| formula | system | functional | remark | ΔE_ads before reaction (negative if bound) [eV] | energy of the separated products relative to the separated reactants [eV] | E_rxn with the gaseous product still adsorbed, relative to the separated reactants [eV] | desorption energy E_des (gaseous product) [eV] |
|---|---|---|---|---|---|---|---|
| H-covered Si(001)-2×1 with rebonded SB steps | reaction Si2H6(g) + H* → SiH3* + SiH4(g) (exchange with a surface group; the molecule's Si atom gives one of its own H atoms to the leaving group, and takes the surface's) at a surface Si atom that is rebonded to a step, 4.73 nm² slab cell | ωB97M-V//r2SCAN+rVV10 with a CCSD(T) cluster correction | not checked against measurements | -0.53 | -0.33 | -0.61 | 0.28 |